We ran r2SCAN+rVV10 on the reaction Si-CH3 + CH3OH → Si-OCH3 + CH4 of one molecule with one Si-CH3 bond in organosilicate glass (SiCOH) with one methyl group to each Si (modelled as Si22C22O33H66) (at one 1.84 Å bond picked as typical, with the attacked Si bonded to 3 O and 1 C, and the leaving C to 3 H and 1 Si at angles of 110°, 111° and 112° to the bond, at the transition state) (remark: the glass is a bond-switching model) and found that its Bader atomic charge Q of the attacked silicon centre is 3.20 e, its QTAIM charge of the leaving C atom is -0.58 e, its Bader charge q of the O from the incoming molecule is -1.33 e and its Bader effective charge of the H atom that undergoes transfer is 0.58 e. We ran r2SCAN+rVV10 on the reaction Si-H + CH3OH → Si-OCH3 + H2 of one molecule with one Si-H bond in a-SiC:H with 42 at.% H (modeled as Si40C44H60) (at one 1.49 Å bond picked for a low transition state, with the attacked Si bonded to 1 H and 3 C, and the leaving H to 1 Si, in the product) (remark: the glass is a bond-switching model) and found that its Bader atomic charge Q of the attacked silicon centre is 2.90 e and its Bader charge q of the O from the incoming molecule is -1.38 e. We ran r2SCAN+rVV10 on the reaction Si-O + HF → Si-F + H-O of one molecule with one Si-O bond in amorphous CaMgSi2O6 (at one 1.6 Å bond picked as typical, with the attacked Si bonded to 4 O, and the leaving O to 1 Si, 1 Mg and 1 Ca at angles of 118° and 144° to the bond, in the product) (remark: a learned potential made the glass; other bonds change too; the molecule splits at another bond first) and found that its Bader atomic charge Q of the attacked silicon centre is 3.24 e, its QTAIM charge of the leaving O atom is -1.43 e, its Bader charge q of the F from the incoming molecule is -0.89 e and its Bader effective charge of the H atom that undergoes transfer is 0.61 e. We ran r2SCAN+rVV10 on the reaction Si-O + H2 → Si-H + H-O of one molecule with one Si-O bond in glassy Si4O5N2 (at one 1.65 Å bond picked for a low transition state and for a low product, with the attacked Si bonded to 2 O and 2 N, and the leaving O to 2 Si at an angle of 91° to the bond, before the molecule comes) (remark: a learned potential made the glass) and found that its Bader atomic charge Q of the attacked silicon centre is 3.13 e and its QTAIM charge of the leaving O atom is -1.62 e. We ran r2SCAN+rVV10 on the reaction Si-O + H2 → Si-H + H-O of one molecule with one Si-O bond in amorphous SiO_x network with stoichiometry x = 1.75 (represented by Si40O70) (one 1.61 Å bond taken as typical, in a 123° Si–O–Si linkage with 4 O on the attacked Si and 2 Si on the leaving-group O, reactant state with the molecule nearby) (remark: the glass is a bond-switching model) and found that its Bader atomic charge Q of the attacked silicon centre is 3.27 e, its QTAIM charge of the leaving O atom is -1.62 e, its Bader charge q of the attacking H from the incoming molecule is -0.01 e and its Bader effective charge of the H atom that undergoes transfer is 0.01 e. When the reaction Si-O + HBr → Si-Br + H-O of one molecule with one Si-O bond in amorphous SiO2 with one OH group to six Si (modelled as Si36O75H6) (at one 1.63 Å bond picked for a low transition state, with the attacked Si bonded to 4 O, and the leaving O to 2 Si at an angle of 136° to the bond, at the transition state) is calculated with r2SCAN+rVV10 (remark: the glass is a bond-switching model), the Bader atomic charge Q of the attacked silicon centre is 3.20 e, the QTAIM charge of the leaving O atom is -1.55 e, the Bader charge q of the Br from the incoming molecule is -0.60 e and the Bader effective charge of the H atom that undergoes transfer is 0.59 e. When the reaction Si-O + HCl → Si-Cl + H-O of one molecule with one Si-O bond in glassy Al2SiO5 (one 1.61 Å bond taken as typical, in a 144° Si–O–Si linkage with 4 O on the attacked Si and 2 Si on the leaving-group O, reactant state with the molecule nearby) is calculated with r2SCAN+rVV10 (remark: a learned potential made the glass; other bonds change too), the Bader atomic charge Q of the attacked silicon centre is 3.25 e, the QTAIM charge of the leaving O atom is -1.64 e, the Bader charge q of the Cl from the incoming molecule is -0.68 e and the Bader effective charge of the H atom that undergoes transfer is 0.57 e.